Calculated properties

Mg3BN3 in P-6m2 by r²SCAN+rVV10 (remark: without LO-TO splitting) → maximum zone-center phonon frequency (no LO-TO splitting) 1781 cm^-1
monoclinic AuGeSb$_{2}$Se$_{5}$ in P2/m, #10 by derived from perturbation theory for the dielectric response (r²SCAN) → maximum principal refractive index n$_{max}$ 5.48, average transverse effective charge of germanium 5.14 e
rhombohedral TlAs in R-3m, #166 by linear response in PBEsol → electron-phonon coupling constant λ 0.97
PbI2 in P-62m by r²SCAN+rVV10 → net magnetization 0.00 μB/atom